DFT results

Task: estimate the TPSS result for YNbCN (P-6m2).
Answer: electronic density of states near the Fermi level (within about 0.2 eV) 0.422 states/eV per atom

Q: What does r2SCAN give for SrRhNiBiSb (No. 129)?
A: The optical reflectance for 589 nm light is 42.28 %, the RI at 589 nm is 2.101, the absorption index k at 589 nm is 2.223, the RI at 193 nm is 1.751 and the absorption index k at 193 nm is 1.954.

Q: What does PBEsol give for Sr2GaSe4 (P21/c)?
A: The formation enthalpy is -1.38 eV/atom.

Task: estimate the PET-OMat-S (machine-learned potential) result for V2CrRh5 (Cm).
Answer: cell volume per atom 13.6 Å³ per atom